First-principles data

| crystal | system | theory | remark | result |
|---|---|---|---|---|
| (101) surface of α-cristobalite SiO₂ with 4.9 Q³ silanols per nm² | reaction O-AlMe2* + glycol → O-AlMe(OCH2CH2OH)* + CH4 (co-reactant's ligand exchange; following O-H* + AlMe3 → O-AlMe2* + CH4; the grafted Al is bonded to one O and one OH of the surface), in-plane supercell area of 1.63 nm² | r2SCAN+rVV10 | not checked against measurements; includes a rearrangement of the surface | reactant adsorption energy (negative if bound) -1.30 eV |
| Ge(100)(2×1) with two Br atoms per dimer (one on each Ge) | etch step (*Ge)GeBr3 + HBr(g) → *GeH + GeBr4(g) (HBr breaking the last Ge-Ge back bond; once the site has reacted with 2 HBr), simulation cell of 1.28 nm² | r2SCAN+rVV10 | not checked against measurements; includes the strain of a crowded layer | reactant adsorption energy (negative if bound) -0.20 eV |
| β-Si3N4(0001) with 6.0 NH2 and 6.0 NH per nm² | reaction CoCp(CO)2 → Co(C5H5)(CO)* + CO (neutral ligand's displacement), 1.50 nm² cell | r2SCAN+rVV10 | not checked against measurements | adsorption energy before reaction (negative if bound) -0.57 eV; energy of the separated products relative to the separated reactants 0.92 eV; reaction energy from separated reactants to adsorbed products, before desorption 0.62 eV; E_des (product) 0.30 eV |
| clean α-Al₂O₃(11̄02) surface | etch step CH2F2(g) → CH2F (on 1 Al and 1 O) + F (on 1 Al) (CH2F2 breaking its C-F bond), simulation cell of 1.22 nm² | rev-vdW-DF2//r2SCAN+rVV10 | not checked against measurements | reactant adsorption energy (negative if bound) -0.78 eV; E_rxn (product minus isolated reactants) -1.82 eV |
| hydrogen-terminated silicon (111) with one Si-H bond per top-layer atom | etch step (*Si)GeI3 + H2O(g) → *SiH + GeI3(OH)(g) (H2O breaking the last Ge-Si back bond), simulation cell of 1.15 nm² | rev-vdW-DF2//r2SCAN+rVV10 | not checked against measurements | reactant adsorption energy (negative if bound) -0.24 eV; ΔE_rxn with reactants and products at infinite separation 0.64 eV; reaction energy from separated reactants to adsorbed products 0.23 eV; energy required to desorb the volatile reaction product 0.41 eV |
| fluorinated ZnO(101̄0) in the wurtzite structure, 11.9×10¹⁴ F/cm² | ligand transfer F* + Si(CH3)3(OCH3) → OCH3* + SiF(CH3)3, which hands OCH3 to a top Zn atom (originally bonded to 4 F and 1 O), surface area of 1.34 nm² per cell | rev-vdW-DF2//r2SCAN+rVV10 | not checked against measurements; the surface is metastable, as it has a lower form | adsorption energy before reaction (negative if bound) -0.67 eV; ΔE (separated reactants → separated products) -0.47 eV; reaction energy from the separated reactants to the adsorbed products, before desorption -0.91 eV; reaction energy of the product desorption step 0.44 eV; energy of reaction from isolated reactants to desorbed products, with the surface in its most stable structure found -0.59 eV |
| InN(0001̄) surface with hydrogen adatoms | reaction GaCH3(g) + H* → GaH(CH3)* (insertion in a surface bond) at a surface N atom, 75% H coverage of the top-layer atoms, lateral cell area 1.30 nm² | RPBE//r2SCAN+rVV10 | not checked against measurements | adsorption energy before reaction (negative if bound) -0.73 eV; energy change on going from the separated reactants to the product -0.47 eV |